Computed values

1. LiSb3O8 (P21/c): DFT-r2SCAN mean distance from the Sb site to its first shell of neighbours 1.991 Å
2. C7H3F2Sb (P21/m): r²SCAN+D3(BJ) mean distance from the Sb site to its first shell of neighbours 2.073 Å
3. C5H5ClISb (P21/m, monoclinic): r²SCAN+D3(BJ) mean distance from the Sb site to its first shell of neighbours 2.048 Å
4. Sb2WO6 (C2/m, monoclinic): DFT-PBEsol mean distance from the Sb site to its first shell of neighbours 2.451 Å
5. Ba3Bi2Sb4 (C2/c): DFT-PBEsol mean distance from the Sb site to its first shell of neighbours 3.010 Å